Computed values

| Formula | Space group | System | Functional | Remark | Result |
|---|---|---|---|---|---|
| Ti6Nb3FeRu2 | Cmmm | - | PBEsol | - | density ρ 7.474 g/cm^3; mean nearest-neighbour (NN) spacing 2.642 Å; length of lattice vector a 4.286 Å; unit-cell edge length b 12.83 Å; unit-cell edge length c 6.656 Å; Ru-site bond length averaged over the 8 nearest neighbours 2.614 Å |
| NdHgPO | R-3m, No. 166 | - | PBEsol | - | net spin moment 0.75 μB/atom |
| ZrRuZn5 | P4/mmm | - | PET-OMat-S (machine-learned potential) | - | softest optical mode frequency at q = 0 (negative if unstable) 61.25 cm-1 |
| SrMgSn2Se4 | Cmmm | +3% biaxial strain in the (100) plane, other dimensions held | HSE06 | - | calculated bandgap 0.00 eV |
| MgHgGe2P4 | I-4 | - | PBEsol | doubtful | ε(0) 15.3 |
| B2 TaMo | - | on the lattice of MoW | GW (G₀W₀@PBEsol) | - | calculated bandgap 0.00 eV |
| Ca₂OPo | P4/nmm, No. 129 | - | r²SCAN | - | arithmetic mean of the Voigt and Reuss shear moduli 24.89 GPa; modulus of elasticity (Hill average) 64.45 GPa; C11 88.71 GPa; C12 72.06 GPa; C13 17.28 GPa |
| Ta₄Cr₂C₃ | P3m1, No. 156 | - | HSE06 | - | B_0 271 GPa |
| Ba₂MgBi₂ | Cmc2₁, No. 36 | - | PBEsol | - | calculated bandgap 0.49 eV |
| KZrTe2 | R3m | - | TM | - | V/N 30.4 Å³ per atom |
| Sc₆MgZnO₂ | Fm-3m, No. 225 | - | HSE06 | - | calculated bandgap 0.00 eV |
| Hg₃ZnS₄ | Amm2, No. 38 | Ima2 order | Stillinger-Weber (force field) | - | ΔE relative to the P-43m configuration 5.061 meV per atom |